DFT results

According to GGA-PBEsol, TaSbO5 in Pmc2_1 (remark: doubtful: the gap is so narrow that the bands may be inverted) has a harmonic average of the effective mass of holes over crystal directions of 2.167 m_0.
According to WC, WC-type MoN in P-6m2 has an electronic density of states at the Fermi level N(EF) of 0.548 states/eV per atom and a mean carrier speed at the Fermi energy of 6.312 10⁵ m/s.
At the rev-vdW-DF2 level, TaPt3SSe7 in P3m1 shows a lattice constant a of 3.685 angstrom, a unit-cell edge length c of 21.73 angstrom, a density of 8.780 g/cc and a nearest-neighbor distance averaged over all atoms of 2.531 angstrom.
According to MACE-MPA-0 (machine-learned potential), Nb2TaHfC4 in C2/m has a Voigt–Reuss–Hill shear modulus of 200.0 GPa, an E_Hill of 498.8 GPa, a Poisson's ratio νH in the Hill approximation of 0.247, a polycrystalline P-wave velocity of 7.492 km s⁻¹, a vt (polycrystal) of 4.341 km s⁻¹ and a θD from elastic constants of 633.5 K.